[DFT-PBE] MoSiC2 [No. 186], point defect Ta_Mo, 25% Ta-doped (remark: doubtful: the average over energy may be far from the value at the Fermi level itself, and can even change the other way): density of states within about 0.4 eV of the Fermi level = 0.455 states/eV per atom
[DFT-PBE] TiPd4Te6Se4 [P3m1], I substituting for Te (site 1 of 6), 16.7% I: density of states within about 0.4 eV of the Fermi level = 0.557 states/eV per atom
[r2SCAN+rVV10] Ti4C3N [No. 221]: density of states within about 0.4 eV of the Fermi level = 0.210 states/eV per atom, shear modulus (Hill average) = 212.4 GPa, Young's modulus (Hill average) = 507.8 GPa, highest zone-centre vibration of the computed cell = 617.4 cm⁻¹, energy of mixing from TiN and TiC in the Fm-3m structure = -38.20 meV/atom, Poisson's ratio (Hill average) = 0.195
[RPBE] Hf3TaTi4Si8 [Pm], neutral Ta interstitial, 32-atom cell: density of states within about 0.4 eV of the Fermi level = 0.418 states/eV per atom
[DFT-r2SCAN] Ru2NiAl3 [No. 65], point defect Au_Ru, biaxial ε_∥ = +0.75% on (001), 25% Au: density of states within about 0.4 eV of the Fermi level = 0.327 states/eV per atom
[PW91] Fe4HfMnO8 [No. 216] (remark: not the ground state): density of states within about 0.4 eV of the Fermi level = 0.773 states/eV per atom, spin polarisation near the Fermi level = -38.91 %, largest spin moment on one atom = 4.050 μB
[DFT-PBEsol] TiMo7N8 [No. 156], neutral point defect V_N (site 3 of 4), cell size N_atoms = 32: density of states within about 0.4 eV of the Fermi level = 0.429 states/eV per atom
[DFT-PBE] HfTi3Si4 [No. 6], neutral point defect Si_i, cell size N_atoms = 32: density of states within about 0.4 eV of the Fermi level = 0.429 states/eV per atom
[DFT-r2SCAN] MnP-type PdGe [No. 62], point defect Si_Ge, 25% Si-doped: density of states within about 0.4 eV of the Fermi level = 0.276 states/eV per atom
[DFT-PBE] rock-salt TiN [Fm-3m], neutral N vacancy, 32-atom cell: density of states within about 0.4 eV of the Fermi level = 0.434 states/eV per atom
[PBEsol+SOC] vacancy-ordered double perovskite Rb2WCl6 [Fm-3m]: density of states within about 0.4 eV of the Fermi level = 0.669 states/eV per atom
[DFT-PBEsol] Ge2PbC3 [No. 156], point defect B_Ge (site 2 of 2), substituted fraction x = 1/8: density of states within about 0.4 eV of the Fermi level = 0.112 states/eV per atom
[r2SCAN+rVV10] MgY2GeSb [No. 26]: density of states within about 0.4 eV of the Fermi level = 0.394 states/eV per atom
[DFT-r2SCAN] Hf2Te3S3, ultrathin sheet: density of states within about 0.4 eV of the Fermi level = 0.167 states/eV per atom
[DFT-PBEsol] Ga2CO [P3m1], neutral Ga vacancy (next to 3 C and 1 O), 36-atom cell (remark: doubtful: the average over energy may be far from the value at the Fermi level itself, and can even change the other way): density of states within about 0.4 eV of the Fermi level = 0.127 states/eV per atom
[DFT (LDA)] A15 Ti3Ir [Pm-3n], Cd substituting for Ir, 25% Cd: density of states within about 0.4 eV of the Fermi level = 1.284 states/eV per atom